Computed values

Within r2SCAN meta-GGA, a (11-20) slab of Hg2ZnTe3 (mercury zinc telluride) (space group P3m1) (9.0 Å film) is found to have a mean distance to the nearest neighbour of 2.694 Å, a distance between the film's outermost nuclei of 7.559 Å and a shortest distance between two atoms of 2.600 Å. The (11-20) surface of ZrIrAs (space group P-6m2) (10.8 Å film) was studied in r2SCAN meta-GGA, where its mean distance to the nearest neighbour equals 2.592 Å, its distance between the film's outermost nuclei equals 9.047 Å and its shortest distance between two atoms equals 2.442 Å. Within r2SCAN meta-GGA, a (101) slab of Ru2ZnAl3 intermetallic (space group P4/mmm) (11.7 Å film) is found to have a mean distance to the nearest neighbour of 2.514 Å, a distance between the film's outermost nuclei of 10.93 Å and a shortest distance between two atoms of 2.466 Å. Within GGA-PBEsol, a film, in (100) orientation, of Ca2Au2Al intermetallic (about 15 Å thick (on the ordered crystal's own axes), with Cu for the outermost Au) is found to have a mean distance to the nearest neighbour of 2.715 Å, a height between the outermost atoms of 12.68 Å and a distance from a replaced site to the nearest atom of the rest of the film of 2.438 Å. A (010) slab of SrAg2GaSn intermetallic (space group Imm2) (6.7 Å film) was studied in r2SCAN meta-GGA, where its mean distance to the nearest neighbour equals 2.788 Å, its distance between the film's outermost nuclei equals 5.201 Å and its shortest distance between two atoms equals 2.553 Å. A film, in (100) orientation, of CaCuP2 (calcium copper phosphide) (about 10 Å thick (on the ordered crystal's own axes), with Sr for the outermost Ca) was studied in GGA-PBEsol, where its mean distance to the nearest neighbour equals 2.448 Å, its height between the outermost atoms equals 8.242 Å and its distance from a replaced site to the nearest atom of the rest of the film equals 2.923 Å. A (110) slab of Zr3Ti2Ag intermetallic (space group P4/mmm) (4.3 Å film) was studied in r2SCAN meta-GGA, where its mean distance to the nearest neighbour equals 2.783 Å, its distance between the film's outermost nuclei equals 2.164 Å and its shortest distance between two atoms equals 2.743 Å. The (100) surface of CdZn4S2Se3 (space group Imm2) (3.9 Å film) was studied in HSE06 hybrid DFT, where its mean distance to the nearest neighbour equals 2.332 Å, its distance between the film's outermost nuclei equals 2.881 Å and its shortest distance between two atoms equals 2.250 Å. Within r2SCAN meta-GGA, the (110) surface of Au3Sn2Ge2 (space group C2/m) (11.3 Å film) is found to have a mean distance to the nearest neighbour of 2.635 Å, a distance between the film's outermost nuclei of 9.720 Å and a shortest distance between two atoms of 2.506 Å. A (110) slab of YHfIr2 intermetallic (space group P4/mmm) (9.1 Å film) was studied in r2SCAN meta-GGA, where its mean distance to the nearest neighbour equals 2.773 Å, its distance between the film's outermost nuclei equals 7.448 Å and its shortest distance between two atoms equals 2.638 Å. A (100) slab of Ti2Ni2CuAl5 intermetallic (space group P4/mbm) (8.7 Å film) was studied in r2SCAN meta-GGA, where its mean distance to the nearest neighbour equals 2.434 Å, its distance between the film's outermost nuclei equals 7.809 Å and its shortest distance between two atoms equals 2.306 Å. Within r2SCAN meta-GGA, the (101) surface of Ca5PdAg4 (space group P4/mmm) (14.1 Å film) is found to have a mean distance to the nearest neighbour of 3.034 Å, a distance between the film's outermost nuclei of 13.30 Å and a shortest distance between two atoms of 2.815 Å. The (11-20) surface of Hf3N (space group R-3c) (11.0 Å film) was studied in r2SCAN meta-GGA, where its mean distance to the nearest neighbour equals 2.197 Å, its distance between the film's outermost nuclei equals 9.810 Å and its shortest distance between two atoms equals 2.112 Å. A (101) slab of MgS (magnesium sulfide) (space group P4_2/mnm) (10.5 Å film) was studied in HSE06 hybrid DFT, where its mean distance to the nearest neighbour equals 2.370 Å, its distance between the film's outermost nuclei equals 8.576 Å and its shortest distance between two atoms equals 2.319 Å. Within r2SCAN meta-GGA, a (100) slab of HfCoGe (hafnium cobalt germanide) (space group Pnma) (12.8 Å film) is found to have a mean distance to the nearest neighbour of 2.440 Å, a distance between the film's outermost nuclei of 12.63 Å and a shortest distance between two atoms of 2.262 Å. Within GGA-PBEsol, a film, in (110) orientation, of Ta2AuAl intermetallic (about 8 Å thick, with Sn for the outermost Al) is found to have a mean distance to the nearest neighbour of 2.748 Å, a height between the outermost atoms of 7.007 Å and a distance from a replaced site to the nearest atom of the rest of the film of 2.928 Å. Within HSE06 hybrid DFT, the (010) surface of Sr2InReO6 (space group P21/c) (11.5 Å film) is found to have a mean distance to the nearest neighbour of 2.049 Å, a distance between the film's outermost nuclei of 10.82 Å and a shortest distance between two atoms of 1.775 Å. Within r2SCAN meta-GGA, a (100) slab of HfRhNiZn intermetallic (space group I-4m2) (4.0 Å film) is found to have a mean distance to the nearest neighbour of 2.523 Å, a distance between the film's outermost nuclei of 2.150 Å and a shortest distance between two atoms of 2.503 Å. A (11-20) slab of Sc4Ru2PdGa intermetallic (space group R-3m) (9.1 Å film) was studied in r2SCAN meta-GGA, where its mean distance to the nearest neighbour equals 2.695 Å, its distance between the film's outermost nuclei equals 7.166 Å and its shortest distance between two atoms equals 2.580 Å. Within GGA-PBEsol, a (101) slab of EuRu2As2 (europium ruthenium arsenide) (space group I4/mmm) (11.6 Å film) is found to have a mean distance to the nearest neighbour of 2.534 Å, a distance between the film's outermost nuclei of 10.65 Å and a shortest distance between two atoms of 2.339 Å. A (11-20) slab of GaAl2N2P (space group P3m1) (6.7 Å film) was studied in r2SCAN meta-GGA, where its mean distance to the nearest neighbour equals 1.925 Å, its distance between the film's outermost nuclei equals 6.316 Å and its shortest distance between two atoms equals 1.812 Å. The (11-20) surface of Li6AsSb (space group P-6m2) (6.7 Å film) was studied in GGA-PBEsol, where its mean distance to the nearest neighbour equals 2.562 Å, its distance between the film's outermost nuclei equals 4.836 Å and its shortest distance between two atoms equals 2.461 Å. Within GGA-PBEsol, the (110) surface of Ir2Ni5Ga (space group Fmmm) (4.2 Å film) is found to have a mean distance to the nearest neighbour of 2.502 Å, a distance between the film's outermost nuclei of 2.371 Å and a shortest distance between two atoms of 2.486 Å. A (100) slab of Cd3Hg2S4Te (space group Imm2) (8.5 Å film) was studied in HSE06 hybrid DFT, where its mean distance to the nearest neighbour equals 2.527 Å, its distance between the film's outermost nuclei equals 7.489 Å and its shortest distance between two atoms equals 2.475 Å.